## orthorhombic Rb$_2$Li$_3$GaO$_4$ [Ibam, orthorhombic]
DFT (r2SCAN) results
magnetic moment per atom: 0.00 μ_B/atom